DFT results

At the r2SCAN+rVV10 level, NbTe3 [Cmcm, No. 63] shows a colour CIELAB (L*) of 70, a colour CIELAB (a*) of 1, a colour CIELAB (b*) of -6 and a colour CIELAB (C*) of 6.